Relaxed structures from a DFT study of the reaction CH3CH(CH3)OH* → CH3CH(CH2)OH* + H* on Mo(110) precovered with 1.7 PhEt per nm²

They can include metastable forms and reference structures, such as a clean host or a free molecule. Learned potentials proposed many of the starting structures, and made any amorphous part.

A slab (C24H30Mo100), relaxed in rev-vdW-DF2 with the first 50 atoms held:
154
Lattice="13.6343 0 0 -4.5448 12.8545 0 0 0 25" pbc="T T F"
Mo 0 0 6
Mo 2.727 0 6
Mo 5.454 0 6
Mo 8.181 0 6
Mo 10.907 0 6
Mo -0.909 2.571 6
Mo 1.818 2.571 6
Mo 4.545 2.571 6
Mo 7.272 2.571 6
Mo 9.998 2.571 6
Mo -1.818 5.142 6
Mo 0.909 5.142 6
Mo 3.636 5.142 6
Mo 6.363 5.142 6
Mo 9.089 5.142 6
Mo -2.727 7.713 6
Mo 0 7.713 6
Mo 2.727 7.713 6
Mo 5.454 7.713 6
Mo 8.181 7.713 6
Mo -3.636 10.284 6
Mo -0.909 10.284 6
Mo 1.818 10.284 6
Mo 4.545 10.284 6
Mo 7.272 10.284 6
Mo 0.909 1.286 8.226
Mo 3.636 1.286 8.226
Mo 6.363 1.286 8.226
Mo 9.089 1.286 8.226
Mo 11.816 1.286 8.226
Mo 0 3.856 8.226
Mo 2.727 3.856 8.226
Mo 5.454 3.856 8.226
Mo 8.181 3.856 8.226
Mo 10.907 3.856 8.226
Mo -0.909 6.427 8.226
Mo 1.818 6.427 8.226
Mo 4.545 6.427 8.226
Mo 7.272 6.427 8.226
Mo 9.999 6.427 8.226
Mo -1.818 8.998 8.226
Mo 0.909 8.998 8.226
Mo 3.636 8.998 8.226
Mo 6.363 8.998 8.226
Mo 9.089 8.998 8.226
Mo -2.727 11.569 8.226
Mo 0 11.569 8.226
Mo 2.727 11.569 8.226
Mo 5.454 11.569 8.226
Mo 8.181 11.569 8.226
Mo 7.271 2.575 10.443
Mo 12.722 2.564 10.436
Mo 0.909 5.142 10.427
Mo 6.381 5.132 10.449
Mo 9.086 5.149 10.436
Mo 2.721 7.715 10.433
Mo 4.548 10.294 10.444
Mo 6.361 12.842 10.439
Mo 0.899 12.851 10.434
Mo 2.706 0.022 10.469
Mo 8.165 0.007 10.476
Mo 13.617 0.001 10.452
Mo 1.808 2.595 10.454
Mo 4.555 2.553 10.452
Mo 9.995 2.572 10.477
Mo -1.809 5.144 10.474
Mo 3.642 5.131 10.478
Mo 0.005 7.697 10.465
Mo 5.442 7.722 10.462
Mo 8.17 7.71 10.462
Mo 10.897 7.717 10.452
Mo -3.629 10.286 10.452
Mo -0.891 10.278 10.462
Mo 1.837 10.285 10.46
Mo 7.278 10.279 10.474
Mo 3.646 1.274 12.579
Mo 9.128 1.25 12.585
Mo 2.724 3.83 12.568
Mo 10.883 3.915 12.588
Mo 4.574 6.417 12.57
Mo 7.264 6.446 12.587
Mo 10 6.438 12.59
Mo -0.936 6.469 12.581
Mo -1.856 9.016 12.598
Mo 6.378 9.005 12.598
Mo 9.091 8.996 12.613
Mo -2.718 11.543 12.589
Mo -0.006 11.578 12.571
Mo 2.706 11.572 12.584
Mo 5.448 11.565 12.573
Mo 8.204 11.563 12.591
Mo 0.93 1.265 12.747
Mo 6.371 1.299 12.705
Mo 11.824 1.289 12.684
Mo -0.004 3.837 12.669
Mo 5.418 3.872 12.744
Mo 8.168 3.857 12.696
Mo 1.795 6.444 12.658
Mo 0.881 9.025 12.746
Mo 3.62 8.985 12.697
C 7.953 2.113 14.594
C 12.102 3.109 14.628
C 3.411 7.216 14.579
C 13.068 0.832 14.816
C 5.507 2.313 14.826
C 0.92 2.823 14.788
C 2.122 6.568 14.845
H 4.3 6.593 14.837
C 2.389 9.439 14.84
C 0.8 1.362 14.911
C 6.666 1.451 14.875
H 8.834 1.485 14.859
C 11.907 1.68 14.861
C 8.115 3.539 14.885
C -0.22 3.702 14.855
C 5.613 3.765 14.926
H 11.247 3.765 14.897
C 6.94 4.354 14.887
C 0.956 7.399 14.867
C 3.599 8.647 14.867
C 1.065 8.843 14.932
H 1.887 3.234 15.119
H 4.565 1.88 15.184
H 7.036 5.393 15.223
H 0.006 6.965 15.205
H 2.473 10.469 15.199
H 8.4 12.653 15.171
H 2.097 5.584 15.32
H 11.011 1.326 15.374
H 9.025 3.91 15.359
H 4.813 4.311 15.434
H -0.135 4.671 15.351
H 5.691 8.612 15.369
H 0.264 9.409 15.413
H 2.806 0.915 15.549
H 2.947 12.438 15.491
H 4.907 10.178 15.608
H -2.835 12.396 15.593
H 1.175 12.526 15.621
C 4.759 9.091 15.732
C 6.652 0.243 15.784
C 1.773 0.624 15.81
C 4.546 8.75 17.214
C 6.79 0.619 17.265
C 1.515 0.884 17.299
H 7.72 1.18 17.446
H 4.424 7.665 17.357
H 1.606 1.955 17.536
H 0.501 0.564 17.584
H 5.949 1.252 17.589
H 3.641 9.243 17.603
H 5.403 9.078 17.821
H 2.233 0.334 17.926
H 2.261 12.575 17.901
